Simulation summary

At the N12-SX level, a NiTaO<sub>4</sub>(110) slab (space group I4<sub>1</sub>md) (7.0 Å film) shows an electron affinity χ of 6.5 eV.
According to WC, a CsAsH<sub>2</sub>(010) slab (space group Cm) (8.9 Å film) has an electron affinity χ of 1.2 eV.
According to PBEsol, an In<sub>2</sub>AlAs<sub>2</sub>Sb(100) slab (space group I-4m2) (4.3 Å film) has an electron affinity χ of 3.8 eV.
At the HSE06 level, a (10-10)-oriented film of Cs<sub>2</sub>LaAgI<sub>6</sub> (about 7 Å thick, with Br for the outermost I) shows an electron affinity χ of 2.0 eV.
At the BEEF-vdW level, the (100) surface of Ba4BiI5 (space group Immm) (10.3 Å film) shows an electron affinity χ of 2.8 eV.
At the HSE06 level, a (110)-oriented film of Ta<sub>2</sub>S<sub>3</sub> (about 11 Å thick, with V for the outermost Ta) shows an electron affinity χ of 3.3 eV.
At the r2SCAN level, an YScN<sub>2</sub>(010) slab (space group C2/m) (5.0 Å film) shows an electron affinity χ of 2.8 eV.
At the r2SCAN level, a Cd<sub>4</sub>ZnSeTe<sub>4</sub>(11-20) slab (space group R3m) (8.9 Å film) shows an electron affinity χ of 3.8 eV.
According to HISS+SOC, a CoGeTe(001) slab (space group Pbca) (5.5 Å film) has an electron affinity χ of 4.6 eV.
At the LDA level, the (10-10) surface of Pb5CdS6 (space group P-3m1) (7.1 Å film) shows an electron affinity χ of 4.4 eV.
At the LDA level, the (001) surface of scheelite-type ScVO4 (space group I41/a) (10.5 Å film) shows an electron affinity χ of 5.6 eV.
At the r2SCAN level, the (010) surface of Cu2HgGeS3Se (space group Cm) (7.8 Å film) shows an electron affinity χ of 4.5 eV.
According to r2SCAN, a 2D form of TiSn<sub>2</sub>S<sub>6</sub> has an electron affinity χ of 6.2 eV.
At the PBEsol level, a K<sub>2</sub>PbSnAs<sub>2</sub>(11-20) slab (space group P3m1) (8.4 Å film) shows an electron affinity χ of 2.8 eV.
At the HISS+SOC level, a GaAl<sub>4</sub>As<sub>2</sub>Sb<sub>3</sub>(010) slab (space group Cm) (6.3 Å film) shows an electron affinity χ of 4.8 eV.
At the PBEsol level, a CaRuAsF(100) slab (space group P4/nmm) (4.0 Å film) shows an electron affinity χ of 4.0 eV.
At the HSE06 level, substitutional O on the S site in a sheet of Mo<sub>2</sub>SSe<sub>2</sub>Te (1 in 6) (remark: doubtful) shows an electron affinity χ of 4.0 eV.
According to vdW-DF-C09, a 2D form of InS (indium monosulfide) has an electron affinity χ of 4.5 eV.
According to r2SCAN, a sheet of ScSiSe3 (space group R-3) (1 layer) has an electron affinity χ of 4.9 eV.
At the MGGAC level, a CaTiSb<sub>2</sub>(11-20) slab (space group R3m) (6.0 Å film) shows an electron affinity χ of 3.3 eV.
At the vdW-DF2 level, a sheet of BiSbS3 (space group C2/m) (1 layer) shows an electron affinity χ of 5.5 eV.
At the PBEsol+D3(BJ) level, a BaSe<sub>2</sub>S(100) slab (space group P-42<sub>1</sub>m) (7.1 Å film) shows an electron affinity χ of 3.9 eV.
According to PBEsol, a (110) slab of BaCrO<sub>4</sub> (barium chromate) (space group I4<sub>1</sub>/amd) (8.3 Å film) has an electron affinity χ of 4.4 eV.
According to HSE06, a Ru<sub>2</sub>IrO<sub>6</sub>(10-11) slab (space group P-3m1) (11.2 Å film) (remark: doubtful) has an electron affinity χ of 6.3 eV.